Computed values

At the PBE+U level, Ag2VAsO6 [P-1] shows a unit-cell parameter a of 6.503 Å, a b lattice parameter of 6.523 Å and a lattice parameter c of 7.383 Å.
According to PET-OMat-S (machine-learned potential), TiSnBa2O6 [P4/mmm] ((110) biaxial strain, ε = -0.5%) has a cell volume per atom of 13.8 Å^3/atom.
According to DFT-PBE, BeCo2Ti [Fm-3m] ((110) biaxial strain, ε = +2.25%) (remark: doubtful) has a N(E) within ~0.2 eV of E_F of 0.177 states/eV per atom.
According to DFT (LDA), Al3InO6 [Cm] has a theoretical VBM–CBM gap of 2.43 eV.
According to LDA+SOC, 4H-GeC [P63mc] (+2% biaxial strain in the (0001) plane, other dimensions held) has a m_h* (harmonic average over directions) of 0.394 m_e.
At the WC level, BAl6PAs6 [Imm2] shows a m_h* (harmonic average over directions) of 0.261 m_e.
According to MACE-MPA-0 (machine-learned potential), TiAl3-type TaPd3 has an incompressibility of 229 GPa.
According to DFT-PBEsol, GeSSe [Pc] has a crystallographic density D_x of 4.052 g/cc, an avg. NN distance r_NN of 2.285 Å, a unit-cell parameter a of 6.160 Å, a b lattice parameter of 8.042 Å, a lattice parameter c of 6.143 Å and a lattice angle β of the conventional cell of 98.33 deg. Measurements on GeSSe (α) find a density of 4 g/cm³.